Computed values

| Compound | Case | Functional | Remark | log10 of the site-normalised net rate (s⁻¹) at 250 °C, parallel reactions not considered | log10 of the site-normalised net rate (s⁻¹) at 400 °C, parallel reactions not considered | log10 of the site-normalised net rate (s⁻¹) at 550 °C, parallel reactions not considered |
|---|---|---|---|---|---|---|
| methylated amorphous SiO2 (a model of SiOCH), with 2.8 Si-CH3 and 1.4 OH per nm² | reaction O-[C3H9Si]* + MoCl5 → O-MoCl4* + [C3H9Si]Cl at a full inhibitor layer of (dimethylamino)trimethylsilane (bound by SiMe3(NMe2) + H* → SiC3H9* + C2H7N; 0.7 per nm²), 1.45 nm² cell, gas at 10 Pa | transition-state theory on rev-vdW-DF2//r2SCAN+rVV10 | not checked against measurements; one patch of a glass that a learned potential made; the slab may have a lower form; with estimated vibrations | -14.5 | -11.5 | -9.5 |